amorphous phase of Na₂Si₂O₅, one N2 molecule, at one cell's bottleneck, in a ring of 3 Na, 3 Si and 6 O atoms, centred 1.04 Å from the nearest atom of the undisturbed glass, closest contact N to Na 2.43 Å by r²SCAN+rVV10 (remark: a learned potential made the glass; bonds of the glass change; a lower path may be missing) → length of the hop over the barrier 3.2 Å, largest net move of an atom of the glass in the hop over the barrier 0.7 Å, barrier of that single hop from its shallower side (at coarser settings) 0.00 eV, barrier of that single hop from its deeper side (at coarser settings) 1.08 eV
amorphous phase of La₂Si₂O₇, one Kr atom, at one cell's bottleneck, in a ring of 5 La, 1 Si and 6 O atoms, centred 1.79 Å from the nearest atom of the undisturbed glass, closest contact Kr to O 2.61 Å by r²SCAN+rVV10 (remark: a learned potential made the glass; bonds of the glass change; the energy may include a settling of the glass; a lower path may be missing) → length of the hop over the barrier 1.4 Å, largest net move of an atom of the glass in the hop over the barrier 1.4 Å, barrier of that single hop from its shallower side (at coarser settings) 0.12 eV, barrier of that single hop from its deeper side (at coarser settings) 0.16 eV
amorphous phase of GeSe, one H2 molecule, at one cell's bottleneck, in a ring of 9 Ge and 4 Se atoms, centred 1.89 Å from the nearest atom of the undisturbed glass, closest contact H to Ge 2.56 Å by r²SCAN+rVV10 (remark: a learned potential made the glass; a lower path may be missing) → length of the hop over the barrier 3.0 Å, largest net move of an atom of the glass in the hop over the barrier 0.9 Å, barrier of that single hop from its shallower side (at coarser settings) 0.09 eV, barrier of that single hop from its deeper side (at coarser settings) 0.40 eV
amorphous phase of LaAlO₃, one N2 molecule, at one cell's bottleneck, in a ring of 5 Al and 5 O atoms, centred 1.68 Å from the nearest atom of the undisturbed glass, closest contact N to O 2.39 Å by r²SCAN+rVV10 (remark: a learned potential made the glass; bonds of the glass change) → length of the hop over the barrier 4.3 Å, largest net move of an atom of the glass in the hop over the barrier 0.8 Å
amorphous phase of MgSiO₃, one H2O molecule, at one cell's bottleneck, in a ring of 1 Mg, 4 Si and 5 O atoms, centred 1.8 Å from the nearest atom of the undisturbed glass, closest contact H to O 1.57 Å by r²SCAN+rVV10 (remark: a learned potential made the glass; bonds of the glass change; for the intact gas, which may also react with the glass; a lower path may be missing) → length of the hop over the barrier 4.3 Å, largest net move of an atom of the glass in the hop over the barrier 1.3 Å, barrier of that single hop from its shallower side (at coarser settings) 0.56 eV, barrier of that single hop from its deeper side (at coarser settings) 2.40 eV
amorphous phase of Nb₂O₅, one N2 molecule, at one cell's bottleneck, in a ring of 7 Nb and 7 O atoms, centred 2 Å from the nearest atom of the undisturbed glass, closest contact N to O 2.38 Å by r²SCAN+rVV10 (remark: a learned potential made the glass; bonds of the glass change; a lower path may be missing) → length of the hop over the barrier 1.9 Å, largest net move of an atom of the glass in the hop over the barrier 1.9 Å, barrier of that single hop from its shallower side (at coarser settings) 0.18 eV, barrier of that single hop from its deeper side (at coarser settings) 1.90 eV
amorphous phase of TiSi₂O₆, one triplet O2 molecule, at one cell's bottleneck, in a ring of 3 Ti, 3 Si and 6 O atoms, centred 2.09 Å from the nearest atom of the undisturbed glass, closest contact O to O 2.54 Å by r²SCAN+rVV10 (remark: a learned potential made the glass; the search can miss sites where the gas takes an electron or reacts) → length of the hop over the barrier 6.9 Å, largest net move of an atom of the glass in the hop over the barrier 0.1 Å, barrier of that single hop from its shallower side (at coarser settings) 0.86 eV, barrier of that single hop from its deeper side (at coarser settings) 1.04 eV
p-OSG (SiCOH) with 2 CH3 per 3 Si (cell composition Si₂₇C₁₈O₄₅H₅₄), one NO molecule, in the limiting constriction of one cell, whose centre lies 2.6 Å from the nearest atom of the undistorted network, shortest contact 2.72 Å for N···H by r²SCAN+rVV10 (remark: the glass is a bond-switching model; the search can miss sites where the gas takes an electron or reacts; the top is approximate, as no saddle converged) → length of the hop over the barrier 6.2 Å, largest net move of an atom of the glass in the hop over the barrier 0.2 Å, barrier of that single hop from its shallower side (at coarser settings) 0.07 eV, barrier of that single hop from its deeper side (at coarser settings) 0.12 eV
amorphous phase of Y₂Si₂O₇, one H2O molecule, at one cell's bottleneck, in a ring of 4 Y, 3 Si and 7 O atoms, centred 1.3 Å from the nearest atom of the undisturbed glass, closest contact H to O 1.39 Å by r²SCAN+rVV10 (remark: a learned potential made the glass; bonds of the glass change; for the intact gas, which may also react with the glass; one of the path's saddles is unconfirmed, so the barrier may be too low; a lower path may be missing; the top is approximate, as no saddle converged) → length of the hop over the barrier 1.9 Å, largest net move of an atom of the glass in the hop over the barrier 1.0 Å, barrier of that single hop from its shallower side (at coarser settings) 0.07 eV, barrier of that single hop from its deeper side (at coarser settings) 0.35 eV
amorphous phase of Y₂O₃, one N2 molecule, at one cell's bottleneck, in a ring of 4 Y and 4 O atoms, centred 1.4 Å from the nearest atom of the undisturbed glass, closest contact N to O 2.30 Å by r²SCAN+rVV10 (remark: a learned potential made the glass; bonds of the glass change; one of the path's saddles is unconfirmed, so the barrier may be too low; a lower path may be missing) → length of the hop over the barrier 6.1 Å, largest net move of an atom of the glass in the hop over the barrier 1.3 Å, barrier of that single hop from its shallower side (at coarser settings) 2.58 eV, barrier of that single hop from its deeper side (at coarser settings) 3.02 eV
amorphous SiO2 with one OH group to six Si (modelled as Si36O75H6), one NO molecule, at one cell's bottleneck, centred 2.35 Å from the nearest atom of the undisturbed glass, closest contact N to O 2.58 Å by r²SCAN+rVV10 (remark: the glass is a bond-switching model; the search can miss sites where the gas takes an electron or reacts) → length of the hop over the barrier 2.5 Å, largest net move of an atom of the glass in the hop over the barrier 0.9 Å, barrier of that single hop from its shallower side (at coarser settings) 0.07 eV, barrier of that single hop from its deeper side (at coarser settings) 0.24 eV
amorphous phase of GeS₂, one CH4 molecule, in the limiting constriction of one cell, whose centre lies 2.3 Å from the nearest atom of the undistorted network, shortest contact 2.63 Å for H···S by r²SCAN+rVV10 (remark: a learned potential made the glass; the top is approximate, as no saddle converged) → length of the hop over the barrier 3.1 Å, largest net move of an atom of the glass in the hop over the barrier 1.1 Å, barrier of that single hop from its shallower side (at coarser settings) 0.23 eV, barrier of that single hop from its deeper side (at coarser settings) 0.32 eV
amorphous Si₄₄O₆₆ cell representing SiOₓ at x = 1.5, one Ar atom, at one cell's bottleneck, in a ring of 10 Si and 9 O atoms, centred 2.53 Å from the nearest atom of the undisturbed glass, closest contact Ar to O 2.73 Å by r²SCAN+rVV10 (remark: the glass is a bond-switching model) → length of the hop over the barrier 5.1 Å, largest net move of an atom of the glass in the hop over the barrier 0.2 Å, barrier of that single hop from its shallower side (at coarser settings) 0.24 eV, barrier of that single hop from its deeper side (at coarser settings) 0.47 eV
amorphous phase of CaMgSi₂O₆, one He atom, at one cell's bottleneck, in a ring of 1 Ca, 2 Mg, 3 Si and 6 O atoms, centred 1.65 Å from the nearest atom of the undisturbed glass, closest contact He to Ca 2.12 Å by r²SCAN+rVV10 (remark: a learned potential made the glass; bonds of the glass change) → length of the hop over the barrier 4.0 Å, largest net move of an atom of the glass in the hop over the barrier 0.2 Å, barrier of that single hop from its shallower side (at coarser settings) 0.36 eV, barrier of that single hop from its deeper side (at coarser settings) 0.74 eV